Q: What does PET-MAD-S 1.6+D3(BJ) (machine-learned potential) give for ordered Cd₀.₅Zn₀.₅S₀.₅Se₀.₅ in Pmc2₁, no. 26?
A: The V/N is 23.5 A^3/atom.

Q: What does LDA give for an isolated sheet of Sb₂SeTe₂ in Pm, no. 6 (N = 2 layers) (remark: doubtful)?
A: The EA is 4.90 eV.

Task: estimate the RPBE result for a (100)-oriented InBi surface in P4/nmm, no. 129 (film thickness 9.8 Å) (remark: doubtful).
Answer: near-Fermi-level density of states (DOS, window half-width ≈ 0.2 eV) 0.412 states/eV per atom

Task: estimate the PET-MAD-S 1.6 (machine-learned potential) result for CsKSe3 in Cmc21.
Answer: formation enthalpy -0.99 eV/atom

Q: What does PBEsol give for a (0001)-oriented beta-Ge₃N₄ surface (film thickness 4.7 Å) (remark: doubtful: it includes the strain energy of another functional's geometry)?
A: The surface energy σ is 2.18 J m-2.

Task: estimate the PBE result for Zr incorporated on the Ta sublattice (ZrTa) in YTaW₄ in F-43m, no. 216 (1/4 substitution).
Answer: near-Fermi-level density of states (DOS, window half-width ≈ 0.4 eV) 0.537 states/eV per atom

Q: What does PBE give for a (100)-oriented anti-rutile Ti₂N surface (film thickness 4.9 Å)?
A: The near-Fermi-level density of states (DOS, window half-width ≈ 0.2 eV) is 1.463 states/eV per atom.

Task: estimate the r²SCAN result for IrCuAl4 in I422.
Answer: near-Fermi-level density of states (DOS, window half-width ≈ 0.4 eV) 0.368 states/eV per atom